Calculations on the complex formed by Hf-site Ga and Zr-site La (Ga<sub>Hf</sub>–La<sub>Zr</sub>) in monoclinic ZrHfO<sub>4</sub> (space group Pc) (an ordered alloy) with HSE06 (remark: some electrons of Ga_Hf–La_Zr(-4) may be the host's own; the host may rearrange around Ga_Hf–La_Zr(-4)) yield a metastable (3-/4-) transition level above the valence band of 5.34 eV and a metastable (3-/4-) transition level below the conduction band of 0.24 eV.